Formula	Symmetry	Case	Method	Remark	Isotropic ²⁷Al hyperfine coupling a [MHz]	Axial ²⁷Al hyperfine coupling b (A∥ = a + 2b) [MHz]
alpha-Al2O3	R-3c	Ca on Al's site next to Hf on Al's site, charge +1, spin 1/2, about C1 symmetry, nucleus: Al with 6 O at 1.84 to 1.97 Å, 1.87 Å from the atom with the most spin	hybrid DFT (HSE06)	the isotropic part lacks core polarization	-11.3	0.75
w-aluminum nitride	-	C–Ge complex (CN–GeAl), charge +1, spin 1/2, about Cs symmetry, nucleus: Al with 3 N at 1.86 to 1.88 Å and 1 C at 2.10 Å, 2.1 Å from the atom with the most spin	DD-PBE0 on HSE06 geometries	the isotropic part lacks core polarization	13.7	15.8